Calculated properties

[SevenNet-l3i5 (machine-learned potential)] Co3Ni5Al4 in P3m1: shear modulus (Hill average) = 43.06 GPa, Young's modulus (Hill average) = 119.8 GPa, elastic constant C11 = 298.4 GPa, elastic constant C12 = 145.8 GPa, elastic constant C13 = 115.3 GPa, elastic constant C33 = 300.7 GPa
[PET-OMat-S (machine-learned potential)] Ti2Ru3Ni2Al3 in P4mm: shear modulus (Hill average) = 96.63 GPa, Young's modulus (Hill average) = 245.9 GPa, elastic constant C11 = 308.4 GPa, elastic constant C12 = 121.8 GPa, elastic constant C13 = 108.5 GPa, elastic constant C33 = 325.9 GPa
[MACE-MPA-0 (machine-learned potential)] monoclinic NiV2S4 in C2/m, on the lattice of NiAl2S4: shear modulus (Hill average) = 24.44 GPa, Young's modulus (Hill average) = 59.21 GPa, Poisson's ratio (Hill average) = 0.211, longitudinal speed of sound in a polycrystal = 4.036 km/s, transverse speed of sound in a polycrystal = 2.442 km/s, elastic Debye temperature = 314.3 K
[PET-OMat-S (machine-learned potential)] orthorhombic IrNi6AgAl8 in Cmmm: shear modulus (Hill average) = 65.09 GPa, Young's modulus (Hill average) = 171.4 GPa, Poisson's ratio (Hill average) = 0.317, longitudinal speed of sound in a polycrystal = 5.861 km/s, transverse speed of sound in a polycrystal = 3.036 km/s, elastic Debye temperature = 433.0 K